DFT results

Mg<sub>4</sub>Ag<sub>6</sub>InHg (P2<sub>1</sub>/m, monoclinic), (2,2) superlattice | DFT (r2SCAN) | average distance between In and its 8 nearest neighbours: 2.901 Å | average distance between Hg and its 8 nearest neighbours: 2.917 Å